Relaxed structures from a DFT study of these cases:
- an O dangling bond (backed by one Si) with added H near the interface of amorphous SiO2 on monolayer MoS2
- an O dangling bond (backed by one Si) near the interface of amorphous SiO2 on monolayer MoS2

They can include metastable forms and reference structures, such as a clean host or a free molecule. Learned potentials proposed many of the starting structures, and made any amorphous part.

A periodic cell (H8Mo16O86S32Si41), relaxed in HSE06+D3(BJ):
183
Lattice="12.6898 0 0 0 10.9897 0 0 0 22.2049" pbc="T T T"
S 0.699 0.074 1.543
S 3.868 0.076 1.541
S 7.037 0.074 1.538
S 10.216 0.069 1.534
S 2.287 2.828 1.539
S 5.46 2.824 1.542
S 8.628 2.816 1.536
S 11.806 2.82 1.53
S 0.708 5.575 1.54
S 3.874 5.564 1.547
S 7.037 5.558 1.54
S 10.217 5.569 1.546
S 5.457 8.311 1.544
S 8.63 8.321 1.538
S 11.799 8.316 1.547
S 2.297 8.314 1.579
Mo 0.702 1.907 3.073
Mo 3.872 1.909 3.075
Mo 7.045 1.903 3.077
Mo 10.217 1.904 3.071
Mo 8.626 4.646 3.074
Mo 2.287 4.653 3.084
Mo 5.459 4.65 3.086
Mo 11.809 4.655 3.066
Mo 0.694 7.399 3.086
Mo 3.878 7.389 3.088
Mo 7.053 7.391 3.07
Mo 10.213 7.405 3.079
Mo 8.624 10.144 3.071
Mo 11.802 10.148 3.078
Mo 2.286 10.158 3.088
Mo 5.455 10.151 3.078
S 0.694 0.082 4.62
S 3.871 0.088 4.614
S 7.042 0.074 4.614
S 10.203 0.068 4.597
S 2.285 2.818 4.615
S 5.459 2.816 4.619
S 8.635 2.816 4.614
S 11.806 2.832 4.588
S 0.692 5.565 4.62
S 3.873 5.561 4.626
S 7.051 5.565 4.617
S 10.215 5.564 4.602
S 2.286 8.318 4.622
S 5.472 8.306 4.597
S 8.625 8.314 4.611
S 11.796 8.319 4.619
H 4.871 8.879 6.734
O 11.174 1.364 7.094
H 11.891 6.698 7.253
O 4.609 9.602 7.31
H 10.809 0.557 7.462
O 11.008 3.955 7.667
H 10.226 8.302 7.686
O 9.687 9.107 7.718
O 11.086 6.632 7.771
O 0.663 2.72 7.902
Si 11.724 2.553 8.028
O 7.192 9.831 7.981
Si 5.655 10.091 8.43
Si 10.871 5.256 8.625
O 5.322 0.652 8.723
Si 8.418 9.066 8.715
O 3.124 2.123 8.862
O 8.027 7.554 9.126
Si 1.569 2.313 9.194
O 9.373 5.317 9.212
Si 4.583 1.828 9.52
O 5.522 3.128 9.452
O 6.665 5.378 9.49
O 11.418 2.217 9.601
O 0.94 0.894 9.738
O 12.026 5.124 9.745
Si 8.073 6.1 9.79
O 5.501 9.256 9.8
O 8.743 9.841 10.091
O 1.325 3.441 10.349
Si 5.574 4.5 10.291
O 4.104 5.147 10.263
Si 12.163 1.044 10.438
O 1.685 6.028 10.427
O 11.203 10.735 10.404
Si 0.609 4.853 10.691
O 3.687 7.645 10.741
Si 4.548 8.943 11.041
Si 9.702 10.694 11.03
O 9.133 1.228 11.127
O 4.42 1.548 11.104
Si 3.161 6.178 11.053
O 3.495 10.142 11.283
O 8.161 6.049 11.406
O 5.896 4.349 11.879
O 12.466 1.438 11.978
O 10.598 5.965 11.988
Si 3.767 0.499 12.135
O 9.195 3.648 12.194
O 0.21 4.975 12.273
O 5.507 8.77 12.338
O 7.025 2.144 12.43
Si 8.645 2.136 12.377
Si 9.191 5.27 12.365
O 0.782 10.049 12.51
O 9.72 10.07 12.528
O 2.383 1.123 12.671
O 3.132 5.923 12.66
O 12.559 7.593 12.744
Si 0.858 0.642 12.876
Si 11.921 6.118 12.894
Si 6.103 3.299 13.081
O 4.788 0.079 13.321
Si 0.726 8.748 13.461
Si 5.805 9.822 13.536
O 7.32 10.342 13.542
O 9.111 1.317 13.714
O 4.713 2.778 13.733
O 2.232 8.183 13.701
Si 8.877 10.69 13.778
O 8.917 5.59 13.912
Si 2.8 6.701 14.037
O 6.919 3.914 14.346
O 0.441 0.858 14.409
O 11.45 5.981 14.438
O 1.639 5.969 14.922
O 4.17 6.806 14.902
O 5.543 9.08 14.932
O 0.095 9.262 14.875
Si 9.951 6.034 15.063
Si 4.128 2.841 15.246
O 9.391 10.068 15.157
O 2.868 3.812 15.254
O 9.378 7.467 15.528
Si 0.321 10.717 15.558
O 3.661 1.392 15.769
Si 4.846 7.94 15.829
Si 6.824 3.678 15.946
Si 1.848 4.789 16.014
O 5.254 3.436 16.255
O 9.974 4.994 16.295
Si 9.272 8.897 16.256
O 7.654 2.354 16.401
O 1.706 10.698 16.377
O 11.834 0.193 16.513
O 0.56 3.908 16.491
O 3.696 8.649 16.716
O 7.432 4.909 16.811
O 5.966 7.374 16.87
Si 2.732 0.808 16.951
O 7.874 9.125 17.066
O 10.529 8.93 17.248
O 2.482 5.414 17.372
Si 8.913 4.899 17.512
O 9.665 1.107 17.558
O 1.927 1.996 17.684
Si 8.427 2.091 17.813
Si 11.212 0.813 17.856
Si 0.667 3.007 17.861
Si 6.705 8.379 17.929
O 3.662 0.029 18.009
Si 3.881 9.419 18.129
O 12.026 2.171 18.212
O 9.029 3.512 18.325
O 9.244 6.127 18.476
O 5.471 9.279 18.528
O 0.002 8.504 18.691
Si 11.176 9.078 18.717
H 6.846 0.797 18.764
O 7.421 1.54 18.948
Si 2.138 5.233 18.96
O 11.283 10.677 19.03
O 1.04 4.026 19.061
O 2.746 8.825 19.108
O 7.46 7.791 19.226
H 4.054 4.217 19.526
O 1.508 6.57 19.573
Si 8.919 7.205 19.637
Si 1.325 8.172 19.581
O 10.145 8.286 19.699
O 3.477 4.926 19.806
O 0.95 8.741 21.037
O 8.717 6.518 21.072
H 9.478 6.215 21.573
H 1.595 8.653 21.745
